Simulation summary

r2SCAN on HSE06 geometries run on β-Si3N4, vanadium on the Si site, q = -1, S = 1, approx. Cs point group finished: net spin on all the N atoms = 0.15 electrons, net spin on all the Si atoms = 0.07 electrons, net spin on all the V atoms = 1.78 electrons